DFT results

crystal & functional & remark & distance to the nearest Rh atom (at the easiest hop's saddle) [Å] & height above the clean surface's outermost atom (at the easiest hop's saddle) [Å] & Bader charge (at the easiest hop's saddle) [e] & magnitude of its Hirshfeld spin moment (at the easiest hop's saddle) [μB] \\
\hline
isolated Al adatom on Rh(100) & r²SCAN+rVV10 & the program warned about an electronic state & 2.34 & 1.89 & 1.15 & 0.00 \\